DFT results

A (101)-oriented surface of NpPd8 in I4/mmm was studied in DFT-r2SCAN, where its work function equals 4.60 eV.